r²SCAN gives V5NbHf2S12 in P1, no. 1 (remark: doubtful) a hole mass (harmonic mean over directions) of 7.057 m_e. PBEsol predicts that IrRu5Nb2 in Amm2, no. 38 (on the lattice of V2Ru5Ir) has a density of states within about 0.2 eV of the Fermi level of 1.168 states/eV per atom. r2SCAN-L predicts that ordered Mg0.5Hg0.5S0.25Te0.75 in Pmm2, no. 25 has a volume of 32 Å³ per atom. PET-OMat-S (machine-learned potential) predicts that Ni4CaGeP2 in P4/mmm, no. 123 has a shear modulus (Hill average) of 54.76 GPa, a Young's modulus (Hill average) of 143.4 GPa, an elastic constant C11 of 219.3 GPa, an elastic constant C12 of 66.43 GPa, an elastic constant C13 of 91.52 GPa and an elastic constant C33 of 190.2 GPa. HSE06 predicts that Bi2Sn2STe4 in P-3m1, no. 164 has a computed band gap of 0.7 eV. GFN1-xTB (tight binding) predicts that B3N2P in Imm2 (+3.6% biaxial strain in the (100) plane) has an energy relative to the unstrained cell of 41.46 meV/atom and a mean in-plane stress, positive in tension of 22.22 GPa. LDA predicts that Al3N2As in I-4m2, no. 119 has a density of states within about 0.2 eV of the Fermi level of 0.105 states/eV per atom. PBEsol gives ZnNi3C in Pm-3m, no. 221 (remark: without LO-TO splitting) a top optical phonon of 634 cm⁻¹.